First-principles data

| crystal | space group | method | remark | result |
|---|---|---|---|---|
| Ti3Sn | Cmcm | r²SCAN | - | transport spin polarisation P_t (negative for minority spin) 0.0 %; ħω_p (minimum over directions) 1.31 eV; largest principal plasma frequency 2.33 eV; resistivity–mean free path product 29.4 10⁻¹⁶ Ω m²; resistivity times electron mean free path along the axis where the product is smallest 19.1 10⁻¹⁶ Ω m²; resistivity × electron MFP, worst axis 51.2 10⁻¹⁶ Ω m² |
| GaScZnO4 | R3m, #160 | HSE06 | - | calculated smallest direct gap 4.25 eV |
| BaRaNH | R-3m, #166 | r²SCAN+rVV10 | - | E_f -0.62 eV per atom |
| CdAgTlSe2 | I-4m2, #119 | r²SCAN+rVV10 | without LO-TO splitting | highest Γ-point phonon frequency 167 1/cm |
| HgThAsP | P3m1, #156 | PBEsol, harmonic | - | lowest zone-centre optic phonon wavenumber calculated with PBEsol (negative when imaginary) 45 1/cm; PBEsol maximum zone-center phonon frequency without the nonanalytic term 307 1/cm; PBEsol-calculated frequency of the lowest-lying cell-doubling phonon (negative for an unstable mode) 11 1/cm; GGA-PBEsol frequency of the leading phonon instability (negative, 0 if absent) 0 1/cm; maximum phonon frequency (PBEsol) 328 1/cm; PBEsol mean phonon frequency ⟨ω⟩ 137 1/cm |
| SnLiP | R-3m, #166 | HSE06 | - | calculated E_g 0.68 eV |
| PdV2 | P4/nmm, #129 | r²SCAN | - | spectral bandwidth of optical hyperbolicity 0.00 eV; chroma in the L*a*b* color space 4; CIE L* 83; redness (a*) 0.00; CIE 1976 colour parameter b* 4; minimum plasma frequency over polarization directions 2.24 eV |
| Ga5Mg2 | I4/mmm, #139 | r²SCAN | - | density 5.09 g/cm^3; ΔE vs. competing phases -10 meV/atom; crystal binding energy relative to isolated atoms 2.65 eV per atom; total DOS at the Fermi energy 0.23 per eV per atom |
| YSbTe | P4/nmm | r²SCAN+rVV10 | - | magnetic moment per atom 0.00 μB/atom |
| GeBr·H2O | Cm | r²SCAN+rVV10 | - | magnetic moment per atom 0.00 μB/atom |
| PbSi2O6 | C2 | r²SCAN | - | conduction-band density of states effective mass 0.74 m_e; smallest principal value of the conduction-band effective mass tensor 0.65 m_e; electron effective mass in the heaviest direction 1.01 m_e; hole density-of-states effective mass 5.82 m_e; smallest principal effective mass of holes 2.75 m_e; hole effective mass in the heaviest direction 6.85 m_e |
| MgCu2ZnGe2 | P4/nmm | r²SCAN | - | density 6.43 g/cm^3; ΔE vs. competing phases 57 meV/atom; crystal binding energy relative to isolated atoms 3.20 eV per atom; total DOS at the Fermi energy 0.25 per eV per atom |